Q: What does r2SCAN+rVV10 give for Sr2Pd4AuBi3 [P-4m2, tetragonal]?
A: The shortest Pd–Bi bond length is 2.66 Å, the shortest Pd–Au bond length is 2.71 Å and the shortest Sr–Au bond length is 3.54 Å.

Q: What does r2SCAN meta-GGA give for Y4Pt2Ga5 [P2/m, monoclinic]?
A: The shortest Pt–Ga bond length is 2.66 Å, the smallest gallium–gallium separation d_min is 2.70 Å and the shortest Y–Pt bond length is 2.85 Å.

Q: What does r2SCAN meta-GGA give for ScRuAl [Imma]?
A: The shortest Ru–Al bond length is 2.56 Å and the shortest Sc–Ru bond length is 2.77 Å.

Q: What does r2SCAN meta-GGA give for In2MoTeO8 [Cmmm, orthorhombic]?
A: The shortest Mo–O bond length is 1.91 Å, the shortest Te–O bond length is 1.99 Å and the shortest In–O bond length is 2.12 Å.